{"compound": "NbSi", "space_group": "Pnma", "method": "PBEsol", "volume [Å³/atom]": 15.2}
{"compound": "Rb2ScInBr6", "space_group": "R-3, rhombohedral", "method": "PBEsol", "lowest optical phonon at the zone centre (negative if imaginary) [cm⁻¹]": 25.80, "mean electronic relative permittivity": 3.958, "long-wavelength refractive index (mean over directions)": 1.989}
{"compound": "RbTlTe", "space_group": "R3m, rhombohedral", "method": "r2SCAN", "hole mass (harmonic mean over directions) [m_e]": 0.754}
{"compound": "Y3Au2Ag", "space_group": "P4/mmm, tetragonal", "method": "r2SCAN", "density of states within about 0.2 eV of the Fermi level [states/eV per atom]": 0.541, "Drude plasma energy (mean over directions) [eV]": 5.139, "Drude plasma energy (in the basal plane) [eV]": 5.203, "Drude plasma energy (along c) [eV]": 5.008, "resistivity times mean free path, ρλ (mean over directions) [10⁻¹⁶ Ω m²]": 12.74, "resistivity times mean free path, ρλ (in the basal plane) [10⁻¹⁶ Ω m²]": 12.45}